DFT results

* tetragonal Cu2HgSiSe4 (I-42m, tetragonal): r²SCAN calculated density 6.19 g cm⁻³, E_hull (compound itself excluded from the hull) -4 meV per atom, E_coh 3.23 eV per atom; vs experiment: Cu2HgSiSe4 (wurtz-stannite, Pmn21): density 6.248 g/cm³ (300 K, X-ray)
* monoclinic TlNbO2F2 (Cc, monoclinic): r²SCAN+rVV10 net spin moment 0.00 μB/atom
* monoclinic PdUS2 (P21/c, monoclinic): PBEsol+U, on the structure from r²SCAN high-frequency dielectric constant 17.43
* Dy3Er3Pb2B2 (Pmmm): r²SCAN atomic volume 24.9 Å³/atom
* orthorhombic Ag2CdBi (Pmm2, orthorhombic): r²SCAN+rVV10, from the Fermi surface mean plasma energy ħω_p 6.04 eV
* Pd2CuZn2Ga (Pmc21): r²SCAN calculated density 9.63 g cm⁻³, E_hull (compound itself excluded from the hull) 33 meV per atom, E_coh 3.40 eV per atom, DOS(EF) 0.34 per eV per atom
* trigonal Li5MgHf18N24 (P-3m1, trigonal), wavelength: 633, thickness: 10: PBEsol, from the optical spectrum ħω_p (Drude) 5.38 eV
* tetragonal BaZn3Ga (I4mm, tetragonal): r²SCAN calculated density 6.11 g cm⁻³, E_hull (compound itself excluded from the hull) 54 meV per atom, E_coh 2.15 eV per atom, DOS(EF) 0.50 per eV per atom
* trigonal HgGe5Si2SbAs (P3m1, trigonal): r²SCAN with the gap of HSE06, with independent particles Im(ñ) of the film at 365 nm 2.10, n (film, λ = 365 nm) 4.14
* trigonal MgGa(CN2)N (P3m1, trigonal): r²SCANh theoretical bandgap energy 3.88 eV
* tetragonal InSn(001) (P4/mmm, tetragonal): r²SCAN+rVV10 surface energy per unit area 0.57 J/m²
* orthorhombic MgSb (Pbca, orthorhombic), temperature: 300, bands: hse06, carriers: electrons, doping: 19: strained cells' levels (r²SCAN, without spin-orbit coupling) deformation potential Ξ of the conduction band 0.9 eV